Simulation summary

When a nanosheet of BiSbTe₃ is calculated with HSE06@PBE, the calculated largest gap near EF is 1.235 eV and the calculated energy of the lowest unoccupied state relative to the highest occupied state is 1.235 eV.
When the AuKNa₂O₂ (001) surface [Pnnm] (4.0 Å slab) is calculated with DFT-PBE, the mean nearest-neighbour (NN) spacing is 2.174 angstrom, the film thickness (nucleus to nucleus) is 4.952 angstrom and the separation of the closest pair of atoms is 2.031 angstrom.
When Sr substituting for Sc in Sc2InAlN4 [C2/m] (1 in 8) is calculated with MACE-MPA-0 (machine-learned potential), the substitution energy is 3.47 eV.
We ran DFT-PBEsol on the CaSiSr (001) surface [Pnma] (13.5 Å slab) and found that its mean nearest-neighbour (NN) spacing is 3.032 angstrom, its film thickness (nucleus to nucleus) is 12.09 angstrom and its separation of the closest pair of atoms is 2.951 angstrom.
We ran DFT (LDA) on the (11-20) surface of In2GaAlSb4 [P3m1] (11.2 Å film) (remark: doubtful: it includes the strain energy of another functional's geometry) and found that its surface energy γ is 0.51 J/m2.
We ran DFT-PBEsol on the Ag₂BrCl₂Li (11-20) surface [P3m1] (7.7 Å slab) and found that its surface energy γ is 0.12 J/m2.
Experimentally, CuInSe2 (I-42d) has an electron affinity of 4.6 eV. We ran DFT-PBEsol on the chalcopyrite copper indium diselenide (110) surface (8.3 Å slab) and found that its electron affinity χ is 4.49 eV.
When S₂Se₂SnTi [P2/m] is calculated with PBE+D3(BJ), the lattice parameter a is 5.690 angstrom, the cell parameter along the b axis is 3.573 angstrom, the unit cell dimension c is 6.452 angstrom, the density is 4.922 g cm⁻³, the mean nearest-neighbour (NN) spacing is 2.526 angstrom and the conventional-cell β is 91.78 deg.
Experimentally, CdSe (hexagonal, P63mc) has an electron affinity of 4.95 eV. We ran PBE+D3(BJ) on the hexagonal cadmium selenide (10-10) surface (7.4 Å slab) and found that its electron affinity χ is 4.17 eV.
In experiments on bulk InSe (layered), the smallest direct gap is 1.42 eV (optical). When a nanosheet of monoclinic indium monoselenide (number of layers: 1) is calculated with HSE06@PBE, the calculated lowest direct bandgap is 2.673 eV.
When the ordered Zr₀.₅Ti₀.₅Si (100) surface [Pmn2₁] (5.5 Å slab) is calculated with DFT-PBEsol, the surface energy γ is 2.07 J/m2.
We ran r2SCAN+rVV10 on Ni2Cl3Br [C2/m] and found that its max. atomic spin moment ms is 1.568 Bohr magnetons.
When a nanosheet of Ga₄In₂S₅Se is calculated with DFT-PBEsol (remark: doubtful), the electron affinity χ is 4.45 eV.
We ran MACE-MPA-0+D3(BJ) (machine-learned potential) on ordered W₀.₅Mo₀.₅Se₂ [Pmma] and found that its cell volume per atom is 20.6 Å³ per atom.
When the GaTh₂ (100) surface [I4/mcm] (11.2 Å slab) is calculated with DFT-PBEsol, the surface energy γ is 1.64 J/m2.
When Ge_Bi (next to 2 S and 4 Te) in Bi₄SSb₂Te₈ [P-1] (1-in-8 replacement) is calculated with rVV10, the substitution energy is 0.63 eV.